DFT results

formula, space group, functional, θ_CW [K]
Ca2AgCoF8, Cmmm, r²SCAN, 61
Ni2Ge(BO3)2, No. 148, r2SCAN+U+rVV10, -35